First-principles data

HSE06 on r2SCAN geometries run on amorphous ternary oxide containing indium and zinc in a mole ratio of 2 to 1, O atom (bonded to 1 In and 3 Zn; 2.70 Å from the defect) at an O vacancy (charge 0; the missing O was bonded to 1 In and 2 Zn; nearest metals Zn at 1.7 Å, In at 1.8 Å, Zn at 2.4 Å, In at 3.5 Å and In at 3.5 Å) (remark: such values missed their lab check; a learned potential made the glass; includes a lasting rearrangement of the glass; the sign means little, as η is near 1) finished: NQCC C_Q for ¹⁷O = 4.13 MHz
r²SCAN run on amorphous ternary oxide containing indium and gallium in a mole ratio of 2 to 1, O atom (bonded to 3 In; 2.76 Å from the defect) at an O vacancy holding two H (charge +2; as one H on metal and a hydroxyl; the missing O was bonded to 4 In; nearest metals In at 2.1 Å, In at 2.2 Å, In at 2.5 Å, In at 2.6 Å and Ga at 3.6 Å) (remark: such values missed their lab check; a learned potential made the glass) finished: NQCC C_Q for ¹⁷O = 5.72 MHz, η_Q = 0.53
HSE06 on r2SCAN geometries run on amorphous In-Ga-Zn oxide (In:Ga:Zn = 1:3:6), O atom (bonded to 2 Ga and 1 Zn; to 2 Ga and 2 Zn without the defect; 3.04 Å from the defect) at interstitial H (charge +1; as a hydroxyl; nearest metals Ga at 2.2 Å, Zn at 2.3 Å, Zn at 2.3 Å, Zn at 2.7 Å and Zn at 2.8 Å) (remark: such values missed their lab check; a learned potential made the glass; includes a lasting rearrangement of the glass) finished: NQCC C_Q for ¹⁷O = 4.45 MHz
HSE06 on r2SCAN geometries run on amorphous In-Zn oxide (In:Zn = 1:1), O atom (bonded to 2 In and 1 Zn; to 3 In and 1 Zn without the defect; 2.92 Å from the defect) at an O vacancy holding two H (charge +2; as one H on metal and a hydroxyl; the missing O was bonded to 3 In; nearest metals In at 1.9 Å, In at 2.3 Å, In at 2.7 Å, Zn at 3.3 Å and Zn at 3.4 Å) (remark: such values missed their lab check; a learned potential made the glass; includes a lasting rearrangement of the glass) finished: NQCC C_Q for ¹⁷O = 5.48 MHz
LAK on r2SCAN geometries run on amorphous In-Ga-Zn oxide (In:Ga:Zn = 1:4:1), O atom (bonded to 2 Ga and 2 Zn; 2.94 Å from the defect) at interstitial H (charge +1; as a hydroxyl; nearest metals Zn at 2.4 Å, In at 2.7 Å, In at 2.8 Å, Zn at 2.9 Å and Ga at 3.2 Å) (remark: such values missed their lab check; a learned potential made the glass) finished: NQCC C_Q for ¹⁷O = -3.30 MHz
HSE06 on r2SCAN geometries run on a-InGaZnO4 model prepared by cooling at 3 K/ps, O atom (bonded to 3 In and 1 Ga; 2.75 Å from the defect) at an O vacancy (charge +2; the missing O was bonded to 2 In and 1 Ga; nearest metals Ga at 2.3 Å, In at 2.5 Å, Zn at 2.6 Å, In at 2.9 Å and Zn at 3.2 Å) (remark: such values missed their lab check; a learned potential made the glass; includes a lasting rearrangement of the glass) finished: NQCC C_Q for ¹⁷O = 2.90 MHz
LAK on r2SCAN geometries run on amorphous ternary oxide containing gallium and zinc in a mole ratio of 2 to 1, O atom (bonded to 2 Ga and 1 Zn at 1.85 to 2.00 Å) (the lower in coupling of 2 such), pristine, quenched model 8 (remark: such values missed their lab check; a learned potential made the glass; the sign means little, as η is near 1) finished: NQCC C_Q for ¹⁷O = -4.75 MHz
r²SCAN run on amorphous Ga-Zn oxide (Ga:Zn = 5:1), O atom (bonded to 2 Ga and 1 Zn; 3.10 Å from the defect) at an O vacancy (charge 0; the missing O was bonded to 3 Ga; nearest metals Ga at 1.5 Å, Ga at 1.6 Å, Ga at 2.8 Å, Ga at 3.1 Å and Ga at 3.7 Å) (remark: such values missed their lab check; a learned potential made the glass) finished: NQCC C_Q for ¹⁷O = 4.49 MHz, η_Q = 0.41
r2SCAN with semicore states run on amorphous ternary oxide containing indium and gallium in a mole ratio of 1 to 2, O atom (bonded to 3 In and 1 Ga at 2.11 to 2.19 Å), pristine, quenched model 5 (remark: such values missed their lab check; a learned potential made the glass) finished: NQCC C_Q for ¹⁷O = 2.54 MHz
r2SCAN with semicore states run on amorphous In-Ga oxide (In:Ga = 1:1), O atom (bonded to 1 In and 2 Ga at 1.86 to 2.10 Å), defect-free, quenched sample 7 (remark: such values missed their lab check; a learned potential made the glass) finished: NQCC C_Q for ¹⁷O = 4.95 MHz
r²SCAN run on amorphous In-Ga-Zn oxide (In:Ga:Zn = 5:1:6), O atom (bonded to 2 In and 1 Zn; 3.96 Å from the defect) at an O vacancy (charge 0; the missing O was bonded to 2 In and 2 Zn; nearest metals In at 1.8 Å, In at 1.9 Å, Zn at 2.0 Å, Zn at 2.6 Å and Ga at 3.7 Å) (remark: such values missed their lab check; a learned potential made the glass) finished: NQCC C_Q for ¹⁷O = 4.84 MHz, η_Q = 0.48
LAK on r2SCAN geometries run on amorphous In-Ga-Zn oxide (In:Ga:Zn = 3:1:1), O atom (bonded to 4 In; 3.55 Å from the defect) at an O vacancy holding one H (charge -1; as H on metal; the missing O was bonded to 2 In and 1 Ga; nearest metals In at 2.0 Å, Ga at 2.2 Å, In at 2.3 Å, In at 3.4 Å and Ga at 3.6 Å) (remark: such values missed their lab check; a learned potential made the glass; metals trap two of the electrons, and in HSE06 such forms are almost never as stable as charge +1) finished: NQCC C_Q for ¹⁷O = 2.87 MHz
LAK on r2SCAN geometries run on amorphous ternary oxide containing indium and zinc in a mole ratio of 5 to 1, O atom (bonded to 3 In at 2.12 to 2.19 Å), pristine, quenched model 3 (remark: such values missed their lab check; a learned potential made the glass) finished: NQCC C_Q for ¹⁷O = 4.89 MHz
HSE06 on r2SCAN geometries run on amorphous ternary oxide containing gallium and zinc in a mole ratio of 1 to 1, O atom (bonded to 2 Ga; 2.82 Å from the defect) at interstitial H (charge -1; as H on metal; nearest metals Zn at 1.6 Å, Zn at 1.8 Å, Ga at 3.1 Å, Ga at 3.1 Å and Zn at 3.3 Å) (remark: such values missed their lab check; a learned potential made the glass; usually not the lowest form at this charge) finished: NQCC C_Q for ¹⁷O = -6.69 MHz
LAK on r2SCAN geometries run on a-In–Ga–Zn–O with cation ratio In:Ga:Zn = 1:2:1, O atom (bonded to 2 In and 2 Ga at 1.94 to 2.11 Å), pristine, quenched model 8 (remark: such values missed their lab check; a learned potential made the glass) finished: NQCC C_Q for ¹⁷O = -1.30 MHz
LAK on r2SCAN geometries run on a-In–Ga–Zn–O with cation ratio In:Ga:Zn = 1:1:2, O atom (bonded to 1 In, 1 Ga and 1 Zn; 3.57 Å from the defect) at interstitial H (charge +1; as a hydroxyl; nearest metals In at 2.7 Å, In at 2.8 Å, Zn at 2.9 Å, Zn at 2.9 Å and Ga at 3.1 Å) (remark: such values missed their lab check; a learned potential made the glass) finished: NQCC C_Q for ¹⁷O = 3.59 MHz